formula  space group  case  theory  result
Al1 Sb1  No. 63  uniaxial strain ∥ [010]: +3%  DFT (PBEsol)  d_max from Sb to its first coordination shell 2.842 Å; average transverse strain -0.573 %
ordered In0.5Ga0.25Al0.25Sb  No. 6  +1.6% equibiaxial strain in (100)  DFT (PBEsol)  d_max from Sb to its first coordination shell 2.842 Å; out-of-plane strain ε_⊥ for the (100) orientation -1.615 %
Ba2 Bi1 Mn2 Sb3  No. 71  -1.5% equibiaxial strain in (001)  DFT (PBE)  d_max from Sb to its first coordination shell 3.151 Å; out-of-plane strain ε_⊥ for the (001) orientation 1.341 %
O6 Sb2 W1  No. 41  +1.5% equibiaxial strain in (010)  DFT (PBEsol)  d_max from Sb to its first coordination shell 2.393 Å; out-of-plane strain ε_⊥ for the (010) orientation -2.242 %
super-Cmcm InSb  -  uniaxial strain ∥ [001]: +1.6%  DFT (PBEsol)  d_max from Sb to its first coordination shell 3.726 Å; average transverse strain -0.252 %
ordered Ta0.5Nb0.5AsSb0.25P0.75  No. 8  -1.5% equibiaxial strain in (010)  DFT (PBEsol)  d_max from Sb to its first coordination shell 2.798 Å; out-of-plane strain ε_⊥ for the (010) orientation 0.980 %
Br1 S1 Sb1  No. 62  +1.2% equibiaxial strain in (100)  PBE+D3(BJ)  d_max from Sb to its first coordination shell 2.953 Å; out-of-plane strain ε_⊥ for the (100) orientation -1.014 %
Ga1 S2 Sb1 Te1  No. 44  P = 2 GPa  r2SCAN meta-GGA  d_max from Sb to its first coordination shell 2.824 Å; (V − V_0)/V_0 -8.528 %
Ga1 Sb1 Se2 Te1  No. 8  -1% equibiaxial strain in (100)  PBE+D3(BJ)  d_max from Sb to its first coordination shell 3.036 Å; out-of-plane strain ε_⊥ for the (100) orientation 1.121 %
ordered Si2.5Ge0.5Sb4  No. 6  uniaxial strain ∥ [100]: +3%  DFT (PBEsol)  d_max from Sb to its first coordination shell 2.727 Å; average transverse strain -0.836 %
Co1 Ni1 Sb6  No. 12  +1% equibiaxial strain in (001)  DFT (PBE)  d_max from Sb to its first coordination shell 2.597 Å; out-of-plane strain ε_⊥ for the (001) orientation -0.730 %
Al6 As3 P1 Sb2  No. 8  P = 8 GPa  DFT (PBE)  d_max from Sb to its first coordination shell 2.590 Å; (V − V_0)/V_0 -9.837 %